Simulation summary

| formula | space group | system | measured | theory | remark | result |
|---|---|---|---|---|---|---|
| SbGaSe2Te | Cm | - | - | PBE+D3(BJ) | - | density of states within about 0.2 eV of the Fermi energy 0.324 states/eV per atom |
| LaPd2 | P6/mmm | +2% biaxial strain in the (0001) plane, other dimensions held | - | PBEsol+SOC | - | density of states within about 0.2 eV of the Fermi energy 0.607 states/eV per atom; avg. Fermi velocity v_F 4.146 10⁵ m/s |
| TcN | P63/mmc | - | - | GGA-PBEsol | - | density of states within about 0.2 eV of the Fermi energy 0.649 states/eV per atom; avg. Fermi velocity v_F 5.487 10⁵ m/s |
| In2CTe | R3m | -2% biaxial strain in the (0001) plane | - | GGA-PBEsol | - | density of states within about 0.2 eV of the Fermi energy 0.038 states/eV per atom; E_strain 9.201 meV atom⁻¹; mean in-plane stress σ_∥ (positive = tensile) -3.070 GPa |
| TiNbCo6 | P-6m2 | - | - | GGA-PBEsol | doubtful | density of states within about 0.2 eV of the Fermi energy 1.321 states/eV per atom; highest spin moment of any atom 0.920 Bohr magnetons |
| bcc Fe | Im-3m | - | ordered moment 2.18 μB (for Fe, net of 3d and 4s parts, neutron diffraction) | r²SCAN | - | density of states within about 0.2 eV of the Fermi energy 0.737 states/eV per atom; avg. Fermi velocity v_F 4.499 10⁵ m/s; spin polarisation of the electronic states near the Fermi level -66.69 %; highest spin moment of any atom 2.806 Bohr magnetons |
| Be2MnCo | Fm-3m | - | - | DFT-LDA | - | density of states within about 0.2 eV of the Fermi energy 0.409 states/eV per atom; avg. Fermi velocity v_F 4.516 10⁵ m/s; spin polarisation of the electronic states near the Fermi level -25.64 %; highest spin moment of any atom 2.334 Bohr magnetons |
| CoCuAl4 | P4/mmm | on the lattice of IrCuAl4 | - | WC | - | density of states within about 0.2 eV of the Fermi energy 0.527 states/eV per atom |